## full-Heusler SnMnCo<sub>2</sub>, double counting: fixed, bands: r2scan, kelvin: 600
r²SCAN+DMFT at 600 K with a fixed double counting, paramagnetic, with an assumed rate for phonons results
remark: sensitive to the assumed scattering
Seebeck coefficient S of the paramagnetic phase at T = 600 K from DMFT: -33 uV/K